Ia-3 Tm2O3(110) on Fm-3m GeTe(110) by r²SCAN+rVV10 with HSE06 band edges (remark: 4f levels left out) → hole barrier from Tm2O3 into GeTe -2.98 eV, electron barrier from GeTe into Tm2O3 2.39 eV
Ti2AlN on Ge(001) by r²SCAN with HSE06 band edges (remark: this method failed its lab check) → Schottky barrier to the conduction band 0.48 eV, Schottky barrier to the valence band 0.17 eV
MoSe2 monolayer contacted by Rh(100) by r²SCAN+rVV10 → unrelaxed W_sep 1.495 J m-2, vertical separation d_z at the interface 2.302 Å, contact work function 5.195 eV, vacuum level (VL) shift due to the added sheet -0.553 eV
S_Si substitutional impurity at the NiSi(100)∥Si(111) interface, 1.3·10¹⁴ at./cm² by HSE06 (remark: the contact is strongly strained; an idealized interface; the same calculation in r2SCAN failed its lab check) → E(Si site, interior of Si) − E(main interface site) 1.80 eV, ΔE (substituting for Si in Si atomic layer 3, relative to the main interface site) 0.71 eV, energy of the substitutional solute in the first atomic layer on the Si side, relative to the primary interface site -0.01 eV, energy difference ΔE (Si site in the bulk-like region of NiSi minus main interfacial site) 1.09 eV
Mo2B/c-BN(001) contact by r²SCAN with HSE06 band edges (remark: this method failed its lab check) → Schottky barrier to the conduction band 3.25 eV, Schottky barrier to the valence band 2.53 eV
Ga-doped CoSi2/Si(001) interface with a half-filled Co plane (Ga on Si site), 1.69·10¹⁴ at./cm² by r2SCAN (remark: the contact is strongly strained; an idealized interface; this method failed its lab check) → substitutional impurity energy on the silicon site in the second atomic plane of CoSi2, referenced to the principal interface site 0.00 eV, energy difference ΔE (Si site in the bulk-like region of CoSi2 minus main interfacial site) 0.56 eV
Sr(111) on a VB(101) substrate by r²SCAN+rVV10 → reversible work per unit area to separate the interface into two free surfaces 2.10 J m-2, work of adhesion W_ad (at most 2γ_metal) 0.86 J m-2, Young's contact angle 0 degrees, film–substrate separation 2.26 Å
W2B/O-terminated diamond(001) contact by r²SCAN with HSE06 band edges (remark: this method failed its lab check) → Schottky barrier to the conduction band 2.74 eV, Schottky barrier to the valence band 2.55 eV